## Pd2IrSbTe2 [Pnma], (001) surface, slab: large
r²SCAN results
H adsorption energy (r2SCAN): -0.44 eV
S adsorption energy (r2SCAN): -0.01 eV
difference in adsorption energies (H minus S) at the r²SCAN level: -0.43 eV

## PtHfSi [Pnma], (210) facet, slab: large
r²SCAN results
H adsorption energy (r2SCAN): -0.47 eV

## IrLaPO [P4/nmm], (001) facet, slab: large
r²SCAN results
H adsorption energy (r2SCAN): -1.00 eV
*CO adsorption energy ΔE from r2SCAN: -1.61 eV
ΔE(H*) − ΔE(CO*) computed with r2SCAN: 0.61 eV

## Ir6O [P-3m1], (0001) facet, slab: large
r²SCAN results
H adsorption energy (r2SCAN): -0.57 eV
*CH3 adsorption energy ΔE from r2SCAN: 0.23 eV
ΔE(H*) − ΔE(CH3*) computed with r2SCAN: -0.81 eV

## Al2Ni20VB6 [Fm-3m], (111) facet
r²SCAN results
H adsorption energy (r2SCAN): -0.65 eV
*OH adsorption energy ΔE from r2SCAN: -0.58 eV
ΔE(H*) − ΔE(OH*) computed with r2SCAN: -0.07 eV

## Ni15Zn12Al2As2 [C2/m], (001) surface
r²SCAN results
H adsorption energy (r2SCAN): 0.16 eV
*CO adsorption energy ΔE from r2SCAN: -0.82 eV
ΔE(H*) − ΔE(CO*) computed with r2SCAN: 0.98 eV

## AuPt3 [P-3m1], (0001) facet
r²SCAN results
H adsorption energy (r2SCAN): 0.16 eV
S adsorption energy (r2SCAN): -0.11 eV
difference in adsorption energies (H minus S) at the r²SCAN level: 0.27 eV

## Ti4MgN5 [I4/m], slab: large
r²SCAN results
H adsorption energy (r2SCAN): 0.16 eV

## Ni18SiSb17 [P-62m], (10-10) surface, slab: large
r²SCAN results
H adsorption energy (r2SCAN): -0.41 eV
S adsorption energy (r2SCAN): -1.05 eV
difference in adsorption energies (H minus S) at the r²SCAN level: 0.64 eV

## Zr3Te4 [P63/m], (11-20) facet, slab: large
r²SCAN results
H adsorption energy (r2SCAN): -1.07 eV
N adsorption energy (r2SCAN): -2.42 eV
difference in adsorption energies (H minus N) at the r²SCAN level: 1.35 eV

## InAu6Pd [I4/mmm], (114) facet, slab: large
r²SCAN results
H adsorption energy (r2SCAN): -0.02 eV
O adsorption energy (r2SCAN): 1.55 eV
difference in adsorption energies (H minus O) at the r²SCAN level: -1.57 eV

## Cu3O [I-4m2], (001) facet
r²SCAN results
H adsorption energy (r2SCAN): 0.60 eV

## Zr4C2O3 [R-3m], (0001) facet, slab: large
r²SCAN results
H adsorption energy (r2SCAN): 0.18 eV

## Sn2Hf [Fddd], (001) facet, slab: large
r²SCAN results
H adsorption energy (r2SCAN): -0.52 eV
N adsorption energy (r2SCAN): -0.99 eV
difference in adsorption energies (H minus N) at the r²SCAN level: 0.47 eV

## Ni5Ge2Si3 [P21/c], (100) surface, slab: large
r²SCAN results
H adsorption energy (r2SCAN): -0.24 eV
O adsorption energy (r2SCAN): 0.57 eV
difference in adsorption energies (H minus O) at the r²SCAN level: -0.81 eV

## TaZrSi4 [F222], slab: large
r²SCAN results
H adsorption energy (r2SCAN): -0.19 eV
S adsorption energy (r2SCAN): -2.22 eV
difference in adsorption energies (H minus S) at the r²SCAN level: 2.03 eV